Simulation summary

When MnHg3Se4 [P-43m] (ferromagnetic order) is calculated with DFT (PBEsol), the density of states within about 0.4 eV of the Fermi level is 0.089 states/eV per atom, the spin polarisation near the Fermi level is 55.80 % and the largest spin moment on one atom is 4.140 μB.

We ran hybrid DFT (HSE06) on Pd6AuCu2Sn3 [Pmmm] (ε_biax = -0.75% in the (010) plane) and found that its density of states within about 0.4 eV of the Fermi level is 0.362 states/eV per atom, its energy relative to the unstrained cell is 0.900 meV/atom and its mean in-plane stress, positive in tension is -0.999 GPa.

When IrCoPbO6 [P-31c] is calculated with AM05, the density of states within about 0.4 eV of the Fermi level is 0.708 states/eV per atom.

When TiNb2WCo2 [I4mm] (biaxially strained by +3% in the (001) plane, cell otherwise fixed) is calculated with DFT (PBEsol), the density of states within about 0.4 eV of the Fermi level is 1.157 states/eV per atom, the energy relative to the unstrained cell is 38.87 meV/atom and the mean in-plane stress, positive in tension is 13.38 GPa.